Simulation summary

[PBE0-D3(BJ)/SMD//B3LYP-D4 with no outer waters] aqueous conversion of [Y(SO4)2(H2O)7]⁻ (capped square antiprismatic, singlet, ligand bound by 2 sulfuryl O) to [Y(SO4)2(H2O)6]⁻ (dodecahedral, singlet, ligand bound by 2 sulfuryl O), balanced by liquid water; ligand, in any protonation state: sulfate (remark: not checked against measurements): standard free energy change ΔG° at 25 °C = -4.4 kJ/mol
[harmonic transition-state theory on r2SCAN+rVV10//rev-vdW-DF2] H₂O(a) + I(a) → HI(a) + OH(a) step on the Si termination of HfSi(210) (axis lengths b < c < a) (remark: the same calculation in rev-vdW-DF2 missed its lab check on barriers): base-10 logarithm of the per-site reverse rate constant in s⁻¹ at 300 °C and unit coverages = 10.3
[r2SCAN] TaN [P6̄2m], tin incorporated on the tantalum sublattice, lowest-energy inequivalent site: Bader charge on Sn = 0.77 e, atomic magnetic moment of tin = 0 μB, relaxation volume ΔV_rel = 3.9 Å³, minimum Sn-N distance = 2.22 Å
[HSE06-D3(BJ)//r2SCAN+rVV10 with a ωB97M-V cluster correction] Cl-terminated Si(100)-(2×1) (one Cl per dimer atom), etch step (*Si)2(*SiCl)SiCl + CF3(g) → (*Si)2SiCl(CF3) + *SiCl• (CF3• breaking the Si-Si dimer bond), lateral cell size: 1.18 nm² (remark: not checked against measurements): initial-state adsorption energy Ead (negative for binding) = -0.14 eV, ΔE (separated reactants → product) = -0.36 eV